DFT results

Task: estimate the RPBE result for diffusion of the pair of substitutional Cl and a vacancy on Al sites along the coincidence interface of Al3Sc(111) with Si-terminated 3C-SiC(111) (4:13 supercell match, relative rotation 13.9°, with the strain (4.1% and 4.1%) applied to SiC) (remark: the same calculation in r2SCAN missed its lab check; an idealized interface).
Answer: defect segregation energy, E_seg, from the Al₃Sc bulk to the boundary (negative for attraction) -1.81 eV